DFT results

With PBEsol Born charges, we obtain for the cell's unreacted O-H bonds (1, held in place) around the step O-H* + MoOCl4 → O-MoOCl3* + HCl on α-cristobalite SiO₂(101) with a single-silanol density of 4.9 nm⁻² (lateral cell size 1.6 nm²) (remark: not checked against measurements; rough, from few k-points) a summed infrared intensity of their stretches (before the step, field normal to the surface) of 2 km/mol.

Calculations on the reaction [C2H3O2]* + Mo(CO)6 → [C2H3O2]Mo(CO)5* + CO at a full inhibitor layer of acetic acid (bound by AcOH + OH* → C2H3O2* + H2O; 5.4 per nm²) on amorphous Al₂O₃ with 7.2 OH/nm² (lateral cell area: 1.11 nm²) with ωB97M-V//r2SCAN+rVV10 (remark: not checked against measurements; one patch of a glass that a learned potential made; the reference layer relaxed to a lower form; the slab has a lower form) yield a transition-state energy (relative to the separated reactants) of 0.58 eV, an activation barrier (from the adsorbed state) of 1.22 eV, a reaction energy (from the separated reactants to the adsorbed products) of 0.03 eV and a reaction energy (from the separated reactants to the separated products) of 0.20 eV.

Calculations on the gas-phase reaction Hf(OiPr)4 → Hf(OiPr)3 + OiPr with a collision-limit estimate on r2SCAN-D4//PBE0-D3(BJ) (remark: not checked against measurements) yield a log10 of an upper bound on the high-pressure rate constant in s⁻¹ (200 °C) of -31.5, a log10 of an upper bound on the high-pressure rate constant in s⁻¹ (300 °C) of -22.3 and a log10 of an upper bound on the high-pressure rate constant in s⁻¹ (400 °C) of -15.9.

Calculations on the reaction MoCl5 → MoCl4* + Cl* at a full inhibitor layer of ethanol (bound by EtOH → C2H5O* + ½ H2; 4.2 per nm²) on clean Pt(111) (lateral cell area 1.67 nm², under 10 Pa of gas) with transition-state theory on r2SCAN+rVV10 (remark: not checked against measurements; from a constrained structure, not a true saddle; the product can fall back, so it assumes a further step that takes 1 s; the reference layer relaxed to a lower form; with estimated vibrations) yield a log10 of the net rate per site in s⁻¹, ignoring competing reactions (250 °C) of -1.6, a log10 of the net rate per site in s⁻¹, ignoring competing reactions (400 °C) of -4.2 and a log10 of the net rate per site in s⁻¹, ignoring competing reactions (550 °C) of -5.9.

Calculations on an O atom (of a hydroxyl; neighbours Ga at 1.92 Å (which has 4 O), Zn at 1.96 Å (4 O), Zn at 2.39 Å (5 O); H at 0.974 Å; 0.97 Å from the defect) at interstitial H (charge +1; as a hydroxyl; nearest metals Zn at 2.3 Å, Ga at 2.4 Å, Zn at 2.8 Å, Zn at 2.9 Å and Zn at 3.1 Å) in reduced-density amorphous InGaZnO₄ (ρ = 5.53 g cm⁻³) (broadened by 1 eV, energy scale aligned to the experimental peak of ZnO) with LAK with a full core hole on r2SCAN geometries (remark: such values missed their lab check; a learned potential made the glass) yield an onset of the O K-edge absorption (where the cross-section reaches 0.25 Mb) of 534.02 eV, a centroid of the O K-edge absorption (over 528 to 548 eV) of 539.44 eV, a peak energy of the O K-edge absorption (1st of 2 peaks) of 536.2 eV and a peak energy of the O K-edge absorption (2nd of 2 peaks) of 539.6 eV.

With r2SCAN-D4//ωB97X-D3(BJ), we obtain for the gas-phase dissociative ionization e⁻ + SiMe(OSiH3) → SiMe + SiH3O⁺ (rearranged) + 2 e⁻ (remark: not checked against measurements) a thermochemical threshold energy at 0 K of 11.54 eV.

Calculations on a 2-atom Mo cluster on graphene (lowest heaped or upright form) with r2SCAN+rVV10 yield a shortest Mo-Mo distance within the cluster of 2.03 Å, a shortest distance to a surface C atom of 2.56 Å, a net Bader charge on the cluster of 0.26 e, a net Hirshfeld spin moment on the cluster of 0.4 μB and an adhesion energy against the free cluster frozen in this shape (positive if bound) of 0.55 eV.

Calculations on an O atom (bonded to 2 In and 1 Ga; 3.66 Å from the defect) at an O vacancy (charge +2; the missing O was bonded to 2 In and 1 Zn; nearest metals Zn at 2.1 Å, In at 2.4 Å, In at 2.4 Å, Zn at 3.0 Å and In at 3.3 Å) in amorphous In-Ga-Zn oxide (In:Ga:Zn = 5:1:6) with HSE06 on r2SCAN geometries (remark: such values missed their lab check; a learned potential made the glass; includes a lasting rearrangement of the glass) yield a quadrupole coupling C_Q of ¹⁷O of 4.29 MHz.

With HSE06, we obtain for O interstitial in amorphous In-Ga-Zn-O (In:Ga:Zn = 1:3:6) (site forming a peroxide in charge state 0, one O bonded to Ga (1.88 Å) and Zn (2.04 Å), the other to Ga (1.99 Å) and Zn (2.00 Å)) (remark: a learned potential made the glass; not checked against measurements, and a related check on crystals missed; the RPA puts such levels lower in energy; one site in one model) a transition level below conduction band (0/-2) of 1.09 eV.

Calculations on a Fe_Si center in beta-Si₃N₄ in P6₃/m (μ_tot(q = 0) = 4 μB, μ_tot(q = -1) = 5 μB) with HISS (remark: the spin is unsure; may be a broken-symmetry spin state) yield a mass-weighted displacement ΔQ between the charge states (0/-1) of 1.09 amu^½ Å and a largest displacement of an atom between the charge states (0/-1) of 0.10 Å.

With LAK, we obtain for D022 Al₃V in I4/mmm (crystal structure from r2SCAN) a mean Fermi velocity of 2.68 ×10⁵ m/s.

With ωB97M-V/SMD//B3LYP-D4, we obtain for the aqueous cleavage of the Si-N bond of Si(NHSiH3)2(NH2)-NH2 (a cluster model of silicon nitride) by HF (3 further explicit waters, etchant at 1 mol/L, an alternative to the lowest path found, associative path) (remark: this method missed its lab check; ωB97M-V's Si-N barriers are far below those from measured etch rates) a Gibbs energy barrier at 25 °C (largest rise from the reactants or any minimum reached first) of 18.7 kJ/mol.

Calculations on the gas-phase reaction GeMe3(CF3) → GeMe3 + CF3 with ωB97M-V//PBE0-D3(BJ) yield a bond dissociation enthalpy at 298 K of 348.9 kJ/mol, a Gibbs energy of reaction at 298 K and 1 bar of 294 kJ/mol, a Gibbs energy of reaction at 500 K and 1 bar of 256 kJ/mol and a Gibbs energy of reaction at 700 K and 1 bar of 219 kJ/mol.

Calculations on gaseous GeBr4 (from the crystal with space group P21/c, 4 formula units per primitive cell) with rev-vdW-DF2 yield a dipole moment of 0.00 D, a lowest harmonic wavenumber of 70 cm-1 and a mean Ge-Br bond length of 2.302 Å.

With ωB97M-V//ωB97X-D3(BJ), we obtain for the gas-phase dissociation AlCpCl⁻ (rearranged) → AlCp + Cl⁻ (remark: not checked against measurements) a dissociation energy at 0 K of 1.00 eV.

Calculations on an O atom (bonded to 1 In and 3 Zn; 2.63 Å from the defect) at an O vacancy holding one H (charge -1; as H on metal; the missing O was bonded to 2 In and 2 Zn; nearest metals Zn at 1.6 Å, In at 1.9 Å, Zn at 2.3 Å, In at 2.8 Å and Zn at 3.5 Å) in amorphous In-Ga-Zn-O (In:Ga:Zn = 1:1:2) with LAK on r2SCAN geometries (remark: such values missed their lab check; a learned potential made the glass; metals trap two of the electrons, and in HSE06 such forms are almost never as stable as charge +1) yield a quadrupole coupling C_Q of ¹⁷O of -1.87 MHz.

With B2GP-PLYP-D3(BJ)//ωB97X-D3(BJ), we obtain for the reaction SOCl(g) + e⁻ → SO⁺(g) + Cl⁻(g) + e⁻ (remark: not checked against measurements) a thermochemical threshold energy at 0 K of 9.02 eV.

With ωB97M-V//r2SCAN+rVV10, we obtain for AlMe2Cl adsorbed on GaN(10-10), with one OH on each top Ga and one H on each top N (not dissociated, surface concentration 1.01E14 cm-2) (remark: not checked against measurements; counts from the monomer, though the vapour can be largely dimers) an adsorption energy (negative if bound) of -1.93 eV.

Calculations on P bound to a monovacancy in Rh in Fm3̄m with RPBE on rescaled r2SCAN geometries (remark: not checked against measurements; it has a very soft mode at the vacancy, so its vibrations are rough) yield a log10 of the vacancies per host atom needed to trap half of the P (100 °C) of -35.9, a log10 of the vacancies per host atom needed to trap half of the P (400 °C) of -21.2 and a log10 of the vacancies per host atom needed to trap half of the P (800 °C) of -14.3.

Calculations on gaseous BOBr (name: bromooxoboron) with ωB97M-V without VV10//ωB97X-D3(BJ) (remark: not checked against measurements) yield a mean static electronic polarizability of 5.31 Å³.

With a collision-limit estimate on ωB97M(2)//PBE0-D3(BJ) with Lindemann falloff, we obtain for the gas-phase reaction CH3CHNH → CH2CHNH + H (remark: not checked against measurements) a log10 of an upper bound on the rate constant in s⁻¹ (300 °C, in 100 Pa of N2) of -18.8.

Calculations on a freestanding ZrO₂ membrane with (010) faces and 3 cation layers, derived from the monoclinic P21/c polymorph (uncovered surfaces) with one-shot HSE06 on r2SCAN+rVV10 orbitals and geometries (remark: not checked against measurements; it may have no barrier to the lower form; only metastable; the k-mesh can miss a band edge) yield an ionisation energy (mean of both faces) of 8.47 eV, an electron affinity (mean of both faces) of 3.11 eV and a calculated band gap (counting any surface states) of 5.4 eV.

With r2SCAN, we obtain for cleavage along a (0001) plane doped with Li at Ru sites in Ru in P6₃/mmc (Li coverage 3.95 atoms nm⁻² or 1 per 4 primitive 1×1 cells, no net cell charge, cleavage through a 2.13 Å interlayer gap) a traction (at a rigid opening of 2.2 Å) of 7.36 GPa.

Calculations on Ni(NO) adsorbed on Ni/Si-terminated NiSi(111) with optB88-vdW//rev-vdW-DF2 (remark: the same calculation in rev-vdW-DF2 missed its lab check; some starts fell apart, so it may be short-lived) yield a formation energy (against Ni(s), NH3(g), H2O(g) and H2(g)) of 1.56 eV.